crystal; space group; method; result
AgTaF6; C2/m; r²SCAN; "computed E_g^dir 4.00 eV; computed energy gap including spin-orbit interaction 3.74 eV"
Li2InRhO4; P2/m; HSE; "computed E_g^dir 3.21 eV; computed energy gap including spin-orbit interaction 3.21 eV"
K2Y2USe6; C2/m; HSE; computed E_g^dir 2.60 eV
RbPdPaS3; Cmcm; HSE; "computed E_g^dir 1.69 eV; computed energy gap including spin-orbit interaction 1.40 eV; computed direct gap E_g,dir with spin-orbit coupling included 1.53 eV"